Computed values

compound  space group  system  functional  volume [Å³ per atom]
GeSb2Te4  #160  -1.2% uniaxial strain along [11-20]  rev-vdW-DF2  32
Al2Ru3B2  #65  -  r2SCAN+SOC  11
Si3CSe8  #5  -  vdW-DF2  32
InTi2N MAX phase  -  -0.8% biaxial strain in the (10-10) plane  DFT (PBEsol)  14
ordered GaTe0.625Se0.375  #6  Pm order with 19% unlike pairs  HSE06+D3  29
Pb3SnZnTe5  R3m  -  PET-OMat-S (machine-learned potential)  33
Cr7Ge  Pm-3  -1% biaxial strain in the (111) plane  PET-OMat-S (machine-learned potential)  12
MoRu2TiN4  #156  -  DFT (PBEsol)  10